* Al6 H4 Li5 (R-3m, no. 166): r2SCAN+rVV10 energy above competing phases 36 meV/atom, states at Fermi level 0.16 per eV per atom
* Ca1 Cl6 Sr2 (P-62m, no. 189): r2SCAN+rVV10 energy above competing phases 13 meV/atom
* Rh3Te4 (C2/m): r2SCAN+rVV10 energy above competing phases 24 meV/atom
* H1 O5 Sr2 V1 (P2₁/c, no. 14): r2SCAN energy above competing phases 18 meV/atom
* S2 Sb1 (C2/m, no. 12): r2SCAN+rVV10 energy above competing phases 37 meV/atom
* CaRuB (P4/nmm): r2SCAN energy above competing phases -10 meV/atom, states at Fermi level 0.55 per eV per atom
* Ac1 K1 O6 Zr2 (Cm, no. 8): r2SCAN energy above competing phases -22 meV/atom
* Ti4Mo3Zn (P4/mmm): r2SCAN energy above competing phases 66 meV/atom, states at Fermi level 1.33 per eV per atom
* Ga1 Li1 Pd1 (Pnma, no. 62): r2SCAN energy above competing phases 12 meV/atom, states at Fermi level 0.22 per eV per atom